compound  space group  method  real part of the dielectric function at 633 nm  ε″(633 nm)
Cu$_{8}$Zn$_{2}$Si  C2/m, No. 12  r²SCAN  -14  5.9
Mg$_{4}$Pd$_{2}$Cu  R$\bar{3}$m, No. 166  r²SCAN  -17  7.9
MgZr$_{3}$N  Pmmm, No. 47  r²SCAN  -2.5  23
ScPdAuGa  F$\bar{4}$3m, No. 216  r²SCAN  -9.2  9.0